DFT results

| Formula | Symmetry | System | Functional | Remark | Substitution energy [eV] |
|---|---|---|---|---|---|
| ordered Sn₀.₁₈₇₅Si₀.₃₁₂₅Ge₀.₅ | #82 | Ga_Si defect (site 2 of 3), sublattice concentration 1/10 | r²SCAN | - | 0.03 |
| Ta₃C₂ | #166 | Zr_Ta defect (6-fold site), sublattice concentration 1/21 | r²SCAN | - | -0.62 |
| ordered Sc₂Hf₀.₅Ti₀.₅O₅ | #8 | Cd_Sc defect (site 1 of 4), sublattice concentration 1/12 | r²SCAN | - | 8.82 |
| La2Pt2In | P4/mbm | Al substituting for In, 1 in 6 | r2SCAN-L | doubtful: it includes the strain energy of another functional's geometry | 0.46 |
| ordered Sc₀.₇₅In₀.₂₅N | #65 | Ti_Sc defect (site 3 of 3), sublattice concentration 1/12 | r²SCAN | - | 1.04 |
| Zr₅Ge₄ | #193 | Hf_Zr defect (7-fold site), sublattice concentration 1/20 | vdW-DF3-opt2 | doubtful: it includes the strain energy of another functional's geometry | 0.27 |
| 1T-PtS2 | P-3m1 | Be substituting for Pt, 1 in 9 | vdW-DF3-opt1 | - | 0.56 |
| rhombohedral KNbO₃ | - | Se_Nb defect, sublattice concentration 1/9 | HSE | doubtful: it includes the strain energy of another functional's geometry | 9.43 |
| ZB InP | - | Mo_In defect, sublattice concentration 1/16 | HSE | doubtful: it includes the strain energy of another functional's geometry | 2.26 |
| In2SeS | P63mc | Al substituting for In (site 1 of 4), 1 in 24 | rVV10 | - | -0.57 |
| Cu₁₇In₂ | #166 | Ni_Cu defect (14-fold site), sublattice concentration 1/34 | GGA-PBEsol | - | 0.01 |
| B2 RuAl | - | Pt_Al defect, sublattice concentration 1/16 | PET-OMat-S (machine-learned potential) | - | 1.46 |
| Hf₅Pd₃ | #123 | Au_Pd defect (site 1 of 2), sublattice concentration 1/12 | r²SCAN | - | 0.31 |
| Mn5Si3-type Zr₅Si₃ | - | Ca_Zr defect (15-fold site), sublattice concentration 1/20 | optB88-vdW | doubtful: it includes the strain energy of another functional's geometry | 1.01 |
| Ti₂ZnSn | #123 | Sb_Sn defect, sublattice concentration 1/8 | DFT-LDA | doubtful: it includes the strain energy of another functional's geometry | -0.10 |
| Pt2Bi3Te | P-3 | Se substituting for Te, 1 in 6 | r2SCAN+SOC | doubtful: it includes the strain energy of another functional's geometry | 0.06 |
| Na₂TlInS₄ | #10 | Se_S defect (next to 2 In, 3 Na and 1 Tl), sublattice concentration 1/16 | vdW-DF-cx | doubtful: it includes the strain energy of another functional's geometry | 0.37 |
| Y₆Pt₁₃Ga₄ | #229 | Ni_Pt defect (next to 6 Y), sublattice concentration 1/26 | r²SCAN | - | 2.25 |
| A15 Ti₃Ir | - | Re_Ti defect, sublattice concentration 1/24 | r2SCAN+SOC | - | -0.45 |
| LaIr₂SnSb | #67 | Ge_Sn defect, sublattice concentration 1/6 | r2SCAN+SOC | doubtful: it includes the strain energy of another functional's geometry | -0.16 |
| chalcopyrite CuAlS₂ | - | Cr_Cu defect, sublattice concentration 1/10 | r2SCAN+rVV10 | - | 0.44 |
| Yb₂SnGe₂ | #127 | Al_Ge defect, sublattice concentration 1/12 | r²SCAN | - | 0.61 |
| Mn₃Rh₂Se₈ | #12 | Fe_Mn defect (site 1 of 2), sublattice concentration 1/6 | r²SCAN | not the ground state | 1.41 |
| Mg₂SiO₄ | #36 | Sc_Mg defect (4-fold site), sublattice concentration 1/12 | GGA-PBEsol | - | 0.75 |
| Sr₂Ca₂SbBiO | #107 | P_Bi defect, sublattice concentration 1/5 | DFT-LDA | doubtful: it includes the strain energy of another functional's geometry | -0.34 |
| Ir₇Rh₃ | #2 | Pt_Rh defect (next to 12 Ir), sublattice concentration 1/9 | r²SCAN | - | 0.41 |
| RbKMg2H6 | P4/mmm | Ba substituting for K, 1 in 4 | rev-vdW-DF2 | doubtful: it includes the strain energy of another functional's geometry | -0.04 |
| Zr₂Zn₃Al₃ | #47 | Sc_Zr defect, sublattice concentration 1/8 | r²SCAN | doubtful | 0.23 |
| La₂ZnGa₃Al₄ | #115 | Sn_Ga defect (5-fold site), sublattice concentration 1/12 | PET-OMAD-S (machine-learned potential) | - | 0.50 |
| Pd2Ag7 | P-31m | Au substituting for Ag (next to 10 Ag and 2 Pd), 1 in 21 | GGA-PBEsol | - | -0.16 |
| Sc2Pt3CuSi4 | P-4m2 | Co substituting for Pt (12-fold site), 1 in 12 | HSE | - | 1.94 |
| NpAl₄ | #15 | Ni_Al defect (12-fold site), sublattice concentration 1/24 | BEEF-vdW | not the ground state; doubtful: it includes the strain energy of another functional's geometry | 0.56 |